Calculated properties

- SnPb3SSe3 in R3m: PET-OMat-S (machine-learned potential) atomic volume 28.7 Å^3/atom
- triclinic Ga2Al2SrS7 in P-1, No. 2: DFT-PBEsol atomic volume 24.0 Å^3/atom
- monoclinic Al2Se5 in C2/m, No. 12, -1% uniaxial deformation along [010]: SCAN+rVV10 atomic volume 24.9 Å^3/atom
- Ga3Al2Bi2Sb3 in C2: DFT-HSE06 atomic volume 30.2 Å^3/atom